According to HSE06@PBE, the Pb2SeTe(110) surface [P4mm, No. 99] (film 6.3 angstroms in thickness) has an electron affinity of 3.23 eV.